Simulation summary

Task: estimate the PBEsol result for adsorbed atomic N on the (110) surface of RuAl in Pm-3m (unreconstructed, with the step along [1-11], on the vicinal (5 4 -1) surface with terraces 10.9 Å wide, one N per 10.3 Å of step, with N in the terrace's middle, bonded to 1 Ru of the terrace) (remark: not checked against measurements; on a coarse k-mesh; may be a saddle).
Answer: energy above its best site in the terrace's middle 1.7 eV